Simulation summary

| Compound | System | Theory | Remark | Interatomic distance between bonded Mo and O atoms [Å] | d_min(Mo–Mo) [Å] | Longest Mo-Mo bond distance [Å] | d(Mo–F_ads) [Å] |
|---|---|---|---|---|---|---|---|
| Mo(110), with half a layer of O in threefold hollows (2×1) | surface Mo atom (bonded to O and 10 Mo, and to F of the adsorbate; 1.1 Å below the adsorbate-free surface's top heavy atom) beside intact adsorbed SiF4, coverage 0.89 per nm² | r2SCAN+rVV10 | partly dissociated, with a bond stretched by over 18%; at best metastable, as a reacted form is lower | 2.20 | 2.56 | 3.27 | 2.10 |